{"formula": "CeLaTe6 (cerium lanthanum telluride)", "sg": "Amm2", "xc": "PBE+D3(BJ)", "remark": "doubtful", "density of states within about 0.2 eV of the Fermi level [states/eV per atom]": 0.626, "spin polarisation near the Fermi level [%]": 59.39}